* gas-phase reaction ZnH(OtBu) → ZnH(OH) + Me2C=CH2: CCSD(T)//PBE0-D3(BJ) (remark: not checked against measurements) activation enthalpy at 298 K (one step) 256.9 kJ/mol